DFT results

With r2SCAN+rVV10, we obtain for a freestanding (-101)-oriented monoclinic HfO2 (P21/c) thin film with a thickness of 8 cation layers (with 3 × (O added as a peroxide) on each face per 35 Å² cell) (remark: not checked against measurements; rough) an E(triplet) − E(singlet) of 3.9 eV.